Computed values

| Crystal | Symmetry | Case | Theory | Remark | Result |
|---|---|---|---|---|---|
| NbC (niobium monocarbide) | Fm-3m | Cu on the C site (CuC), rich limits set by the pure elements or spontaneous vacancies, ignoring other compounds | r²SCAN | not checked against measurements | E_sol(Cu), Nb-rich, μ_Cu = E_bulk(Cu) 2.54 eV; E_sol(Cu), C-rich, μ_Cu = E_bulk(Cu) 2.60 eV |
| gas-phase reaction InMe3(OMe2) → InMe3 + Me2O | - | - | PBE0-D3(BJ) | this method missed its lab check | BDE at 298 K 45.4 kJ/mol; reaction entropy change at 298 K, 1 bar 148 J/(mol K) |
| Al (aluminum) | Fm-3m | F–F complex, with each F sitting off-centre in its own Al vacancy,, 108-site supercell, 2.56 Å apart, on lattice sites 2.82 Å apart, sharing no host neighbours, one F beside 2 Al, one F beside 3 Al | r²SCAN | - | relaxation volume change ΔV_rel on pairing -1.9 Å3; largest shift in position of any host atom 0.18 angstrom; lower of the 2 distinct F Bader charges -1.04 e; net Bader charge of fluorine, the higher of its 2 different values -0.98 e; nearest-neighbor F–Al distance (smaller of 2 distinct values) 1.83 angstrom; distance from fluorine to the closest aluminum atom (greater of 2 distinct values) 1.91 angstrom |
| zinc blende Al0.67Sc0.33N doped with 16.7% In on the cation sites | - | stress-free, one quasi-random Al24Sc16In8N48 cell | DFT-LDA | not checked against measurements | total energy relative to the wurtzite structure 86.8 meV per formula unit |
| Ru7B3 | P6_3mc | r2SCAN structure | r2SCAN + Boltzmann transport with a constant relaxation time | this method missed its lab check on Hall coefficients for a constant mean free path | ordinary Hall coefficient R0 at 295 K in a weak field parallel to a (negative for electron-like carriers) 4.46 ×10⁻¹⁰ m³/C; low-field ordinary RH (295 K, H ∥ c) 8.17 ×10⁻¹⁰ m³/C; orientationally averaged weak-field ordinary Hall coefficient at 295 K 5.70 ×10⁻¹⁰ m³/C |
| 4-layer MoSe2 slab with the stacking sequence AbA CaC BcB CbC | - | sites lettered from the bottom, anions in capitals | DFT-LDA | not checked against measurements | E_VBM − E_vac (top side) -5.135 eV; CBM vs. vacuum (top surface) -4.312 eV |
| L12 In3Y | - | averaged over orientations, single crystal with fully diffuse surfaces | PBEsol + a Boltzmann size-effect model | not checked against measurements; its bulk resistivity comes from a calculation that missed its lab check | resistivity at 295 K for a film thickness of 5 nm 23.3 μΩ cm; resistivity at 295 K for a film thickness of 10 nm 18.1 μΩ cm; resistivity at 295 K for a film thickness of 20 nm 15.2 μΩ cm; resistivity at 295 K for a film thickness of 50 nm 13.6 μΩ cm |
| a-Si:H (10% H, H12Si108 cell) | - | reaction Si-Si + H2 → Si-H + H-Si of one molecule with one Si-Si bond, at one 2.43 Å bond picked for a low product, with the attacked Si bonded to 4 Si, and the leaving Si to 4 Si at angles of 62°, 91° and 119° to the bond | r2SCAN+rVV10 | this method missed its lab check on reaction energies; a learned potential made the glass; some cells of the glass have a lower form | energy of the product minus that of the free molecule plus the empty glass -1.30 eV |
| CuAl2 (copper dialuminide) | I4/mcm | He at a vacancy trap on the Cu sublattice, He next to 10 Al and 3 Cu, one Al atom moved from its own site to a site of Cu | r²SCAN | - | lowest of the three local vibrational mode energies of He (host atoms fixed) 36 meV; intermediate ħω of the three localized He modes in a rigid host lattice 48 meV; highest of the three localised-mode energies of helium (frozen host) 51 meV |
| m-HfO2 (P21/c) with Ce on 12.5% of cation sites, layered dopant ordering in contiguous cation planes normal to the polar-phase c axis | - | stress-free, Hf28Ce4O64 cell | r²SCAN | not checked against measurements | tr(ε∞)/3 4.81 |
| amorphous SiO2 with 1.4 free OH per nm² | - | etch step (*O)3Si(OH) + H2O(g) → (*O)2Si(OH)2 + *OH (H2O breaking the Si-O back bond, with a neighbouring group of the surface as the proton's relay), at the Si that starts bonded to O at 1.62, O at 1.64, O at 1.64 and O at 1.66 Å, whose 1.64 Å bond breaks, 1.45 nm² cell | transition-state theory on HSE06-D3(BJ)//r2SCAN+rVV10 | r2SCAN+rVV10 missed its lab check on barriers; a higher saddle may lie on the way; one patch of a glass that a learned potential made; one site of one small amorphous model; other bonds change too; the surface is metastable, as it has a lower form | decadic logarithm of the barrier-crossing frequency per vacant site in s⁻¹ from the gas at 1 Torr and 250 °C -10.1; decadic logarithm of the barrier-crossing frequency per vacant site in s⁻¹ from the gas at 1 Torr and 600 °C -5.7; log10 of the rate constant in s⁻¹ for passage from the adsorbed state through the TS at 25 °C -22.6; log10 of the rate constant in s⁻¹ for passage from the adsorbed state through the TS at 250 °C -7.8; log10 of the rate constant in s⁻¹ for passage from the adsorbed state through the TS at 600 °C 0.0 |
| reaction (Cp)* → cyclo[CCHCHCHCH]* + H* on Si-terminated PtSi(011) (axes b < a < c) | - | - | r2SCAN+rVV10//rev-vdW-DF2 | the same calculation in rev-vdW-DF2 missed its lab check; no saddle, as the path falls straight to the products | peak energy of the proposed reaction pathway with respect to the adsorbed reactant 1.47 eV |
| wurtzite GaN | P63mc | Li on Ga's site next to interstitial Li, charge -1, Cs symmetry | RPBE at r2SCAN's lattice | further local modes may be missing | 2nd shortest d(Li–N) at the defect 1.900 angstrom; smallest bond length r(Li–N) at the defect centre 1.841 angstrom |
| adatom on Ir(111) | - | reaction Ir(acac)3* → Ir(acac)3(g) at the added Ir atom (originally bonded to 3 Ir), 1.59 nm² cell | rev-vdW-DF2//r2SCAN+rVV10 | not checked against measurements; a state may be metastable | energy cost of releasing the etch product from the surface into the gas phase 3.03 eV |
| polar orthorhombic (Pca21) HfO2 with Y on 12.5% of the cation sites, Ce on 6.25% of the cation sites and compensating vacancies on 3.12% of the O sites | - | stress-free, one quasi-random Hf26Y4Ce2O62 cell, single domain, axis 1 the long one and 3 along the polarization as counted from fluorite | GGA-PBEsol | not checked against measurements; the polar phase is strongly distorted | stiffness tensor element c44 67 GPa; stiffness tensor element c55 58 GPa; stiffness tensor element c66 69 GPa |
| free-standing Hf0.5Zr0.5O2 slab (parent phase: polar orthorhombic Pca21, orientation: (011), cation layers: 8) | - | polar axis c, Hf and Zr in alternate planes, with 3 H2O taken up on each face and 1 × (H⁺ taken off on the positive face and H⁺ added on the negative face) per 37 Å² cell | one-shot HSE06 on r2SCAN+rVV10 orbitals and geometries | not checked against measurements; rough, as the bare film leaves this phase | total adsorption energy E_ads of H2O per cell, referenced to the clean film (negative = exothermic) -5.965 eV |